Computed values

| crystal | case | method | remark | ΔG(separated reactants → TS2) at 25 °C (H transfer) [kJ/mol] |
|---|---|---|---|---|
| H3O⁺-mediated Si–O bond hydrolysis in SiF3–OSi(OSiH3)3 (SiO2 cluster model) in aqueous solution | plus 3 explicit H2O, etchant conc. 1 M, proceeding associatively | r²SCAN-D4/SMD//B3LYP-D4 | this method missed its lab check; in ωB97M-V/SMD it lies below a neighboring minimum, so is no barrier from that side; probably too high, as the hydronium must stay beside the bond | 46.7 |
| reaction of the F⁻ anion with the silicon nitride model compound Si(NHSiH3)3-NH2 to break the Si–N bond under aqueous conditions | plus 3 explicit H2O, etchant conc. 1 M, proceeding associatively | ωB97M-V/C-PCM//B3LYP-D4 | this method missed its lab check; in ωB97M-V/SMD it lies below a neighboring minimum, so is no barrier from that side | 36.8 |
| Si–N bond rupture upon HF attack on the silicon nitride model compound Si(NHSiH3)F2-NHSiH3 in aqueous media | plus 3 explicit H2O, etchant conc. 1 M, proceeding associatively | LC-ωPBE-D3(BJ)/SMD//B3LYP-D4 | this method missed its lab check; in ωB97M-V/SMD it lies below a neighboring minimum, so is no barrier from that side | 11.8 |
| H2PO4⁻-promoted Si–O bond hydrolysis of the SiO2 cluster model Si(OH)2F-OSiH3 in water | plus 3 explicit H2O, etchant conc. 1 M, proceeding associatively | ωB97M-V/C-PCM//B3LYP-D4 | this method missed its lab check; in ωB97M-V/SMD it lies below a neighboring minimum, so is no barrier from that side | 26.5 |